{"formula": "α-Al2O3", "sg": "R-3c", "case": "Ru on Al's site, charge +2, spin 3/2, about C3 symmetry", "xc": "PBEsol on HSE06 geometries", "total spin-up minus spin-down population of the Al atoms [electrons]": 0.07, "total spin-up minus spin-down population of the O atoms [electrons]": 1.07, "total spin-up minus spin-down population of the Ru atoms [electrons]": 1.85}
{"formula": "wurtzite AlN", "case": "complex formed by S on the N site and Ti on the Al site, spin-1/2 center with charge +1, near-Cs symmetry", "xc": "r2SCAN on HSE06 geometries", "total spin-up minus spin-down population of the Al atoms [electrons]": 0.08, "total spin-up minus spin-down population of the N atoms [electrons]": 0.09, "total spin-up minus spin-down population of the S atoms [electrons]": 0.03, "total spin-up minus spin-down population of the Ti atoms [electrons]": 0.81}